With r²SCAN+rVV10, we obtain for Pb3SnSe2Te2 (Cm, #8) an optical transition energy (median) of 2.391 eV.